DFT results

1. Rb2K2P3 (Cmcm): r2SCAN+rVV10 shifted to the HSE06 gap linear absorption coefficient (direct transitions, 589 nm) 9.2 per μm
2. RbKHgO (Imm2): r2SCAN+rVV10 shifted to the HSE06 gap linear absorption coefficient (direct transitions, 589 nm) 25 per μm
3. LiSc2Cl6 (R3): r2SCAN shifted to the HSE06 gap linear absorption coefficient (direct transitions, 589 nm) 10 per μm
4. TcCl3 (C2/m): r2SCAN+rVV10 shifted to the HSE06 gap linear absorption coefficient (direct transitions, 589 nm) 31 per μm
5. AgPdPtO4 (Imma): r2SCAN shifted to the HSE06 gap linear absorption coefficient (direct transitions, 589 nm) 9.2 per μm
6. SrBiSe3 (C2/m): r2SCAN shifted to the HSE06 gap + SOC linear absorption coefficient (direct transitions, 589 nm) 24 per μm
7. Na3Ni3AsO8 (P-1): r2SCAN+U shifted to the HSE06 gap linear absorption coefficient (direct transitions, 589 nm) 6.7 per μm
8. IrSe2F (C2/m): r2SCAN shifted to the HSE06 gap linear absorption coefficient (direct transitions, 589 nm) 13 per μm